Computed values

r²SCAN gives WFe₂B₄ (space group Immm, No. 71) a theoretical density of 9.61 g cm⁻³, an E_compound − E_competing phases of 56 meV atom⁻¹, a crystal binding energy relative to isolated atoms of 6.26 eV atom⁻¹ and an electronic density of states at the Fermi level N(E_F) of 0.30 per eV per atom.
r²SCAN predicts that Ag₁₈CuN₆Se₅O₁₈ (space group P3, No. 143) has a theoretical density of 6.61 g cm⁻³, an E_compound − E_competing phases of 385 meV atom⁻¹ and a crystal binding energy relative to isolated atoms of 3.11 eV atom⁻¹.